{"compound": "amorphous In-Ga-Zn-O (In:Ga:Zn = 1:2:1)", "system": "Ga atom (bonded to 5 O; 3.94 Å from the defect) at interstitial H (charge -1; as H on metal; nearest metals Zn at 1.7 Å, In at 2.0 Å, In at 2.6 Å, Zn at 3.0 Å and Ga at 3.1 Å)", "method": "r2SCAN", "remark": "not checked against measurements; a learned potential made the glass; usually not the lowest form at this charge; without the cell's charged background, about 0.2 eV higher per unit of positive charge; with the core hole its sign may differ", "initial-state Ga 1s binding-energy shift (relative to its element's mean in the defect-free film) [eV]": 0.03, "initial-state Ga 1s binding-energy shift (relative to the same atom without the defect) [eV]": -0.08}
{"compound": "the Nb vacancy on Si-terminated C40 NbSi2(10-11)", "system": "ideal cut", "method": "RPBE", "remark": "the same calculation in r2SCAN missed its lab check on pure metals' adatoms; its lowest form is Si vacancy plus Nb vacancy plus Si adatom; a lower path may exist; may depend on the cell's size; may not be converged with the cell's size; uses lower magnetic states in which it wasn't relaxed; another, rearranged cut of this plane is lower; this ideal face wouldn't be stable in equilibrium", "migration barrier (along [010]) [eV]": 3.64, "activation energy of diffusion, formation plus migration (along [010], stoichiometric crystal at 300 °C) [eV]": 3.87, "migration barrier counted from the lowest metastable state on its path (along [010]) [eV]": 2.73, "saddle-point energy relative to the unreconstructed defect (along [010]) [eV]": 2.91}
{"compound": "aqueous cleavage of the Si-N bond of Si(NHSiH3)3-NH2 (a cluster model of silicon nitride) by NH2OH (by its O)", "system": "3 additional explicit water molecules, 1 M etchant, associative mechanism", "method": "r²SCAN-D4/SMD//B3LYP-D4", "remark": "this method missed its lab check", "Gibbs energy of the reactant complex relative to the separated reactants (25 °C) [kJ/mol]": 13.1, "Gibbs energy of the first transition state relative to the separated reactants (Si-O forms, 25 °C) [kJ/mol]": 60.6, "Gibbs energy of the intermediate relative to the separated reactants (adduct, 25 °C) [kJ/mol]": 9.4, "Gibbs energy of the second transition state relative to the separated reactants (Si-N breaks, 25 °C) [kJ/mol]": 16.1, "Gibbs energy of the product complex relative to the separated reactants (25 °C) [kJ/mol]": -21.3}
{"compound": "H_O in a-InZnO (In:Zn = 5:1)", "system": "site-averaged", "method": "HSE06 (relaxed in HSE06) + transition-state theory with r²SCAN prefactors", "remark": "a learned potential made the glass; not checked against measurements; only 10 of 21 sites gave a value; in r2SCAN it would probably ionise first at most sites", "log10 of the lowest-barrier hop's rate per second (charge +1, H moves among the metals, at 100 °C)": -7.6, "log10 of the lowest-barrier hop's rate per second (charge +1, H moves among the metals, at 250 °C)": -1.7, "log10 of the lowest-barrier hop's rate per second (charge +1, H moves among the metals, at 400 °C)": 1.5}